DFT results

At the DFT-r2SCAN level, substitutional silicon (SiFe) in bcc elemental iron [Im-3m, No. 229] (site fraction 1/32) shows an a-axis length of 2.857 angstrom, an average distance from the impurity site to the 8 nearest atoms of 2.474 angstrom and a change in average atomic volume of -1.095 %.

At the rev-vdW-DF2 level, a sheet of SbInSeTe2 [R3m] (1 layer) (remark: doubtful) shows a CBM depth below vacuum of 4.54 eV.

According to r2SCAN+D3(BJ)-ATM, a neutral fluorine interstitial (F_i) in SrCu2B2O6 [I4/mcm, No. 140] (44-atom cell, μ_i = μ_i(pure element)) (remark: not the ground state; doubtful: it includes the strain energy of another functional's geometry) has a defect formation enthalpy ΔH_f of -1.92 eV.

According to vdW-DF2, a bismuth dopant on a sulfur site (BiS) (site 2 of 2) in Ga3Se2S [P3m1, No. 156] (site fraction 1/6) has a computed highest occupied to lowest unoccupied eigenvalue gap of 0.000 eV.

At the DFT-PBEsol level, a (110) film of TaPt (about 9 Å thick ({11-22} on the underlying hexagonal axes), with Cu for the outermost Pt) shows an average DOS within approximately ±0.2 eV of the Fermi level of 0.765 states/eV per atom.

According to DFT-PBEsol, a neutral missing nickel atom (VNi) in Co2NiCuAl4 [P4/mmm, No. 123] (32-atom host supercell) (remark: doubtful) has a total spin moment m_s of the cell of 0.690 μ_B.

At the DFT-PBEsol level, the (11-20) facet of ZnIn4P4S [R3m, No. 160] (6.2-Å-thick slab) shows a surface energy per unit area of 0.67 J m-2.

According to HISS, CaLa4Ag5 [P4/mmm, No. 123] has a computed energy gap of 0.00 eV.

At the DFT-HSE06 level, the (11-20) facet of YNiAl4Ge2 [R-3m, No. 166] (6.1-Å-thick slab) shows a WF of 4.28 eV.

According to DFT-HSE06, a neutral missing selenium atom (VSe) (site 3 of 4) in ordered Sn0.25Ge0.25Si0.5Se2 [C2, No. 5] (48-atom host supercell) has an average outward displacement of the defect's nearest neighbors of -0.350 angstrom and a largest atomic shift in the host crystal of 0.649 angstrom.

According to DFT-HSE06, the (110) facet of Mo4Cr [I4/m, No. 87] (14.6-Å-thick slab) has an average DOS within approximately ±0.2 eV of the Fermi level of 0.579 states/eV per atom.

At the WC level, a silicon dopant on an arsenic site (SiAs) (site 5 of 6) in ordered In0.875Al0.125As [Pmm2, No. 25] (12.5% Si doping) shows a computed highest occupied to lowest unoccupied eigenvalue gap of 0.000 eV.

At the DFT-PBEsol level, RbLi2F3 [I4/mmm, No. 139] shows a static dielectric constant κ of 8.1.

According to HSE03, neutral phosphorus on the cobalt site (PCo) in RhCoP [P4/nmm, No. 129] (24-atom host supercell) has an average DOS within approximately ±0.4 eV of the Fermi level of 0.322 states/eV per atom.

At the DFT-r2SCAN level, Sr2Ni2S5O [Amm2, No. 38] shows a computed energy gap of 0.00 eV.

At the DFT (LDA) level, the (100) facet of Hg2SiS4 [I-42m, No. 121] (8.7-Å-thick slab) shows a CBM depth below vacuum of 4.71 eV.